Simulation summary

compound, space group, method, remark, E_f [eV atom⁻¹]
ordered Hf0.75Ti0.25S2, "R-3m, #166", DFT (LDA), doubtful: it includes the strain energy of another functional's geometry, -1.7
Cu2GaFeTe4, I-4, mBEEF, doubtful: it includes the strain energy of another functional's geometry, -0.2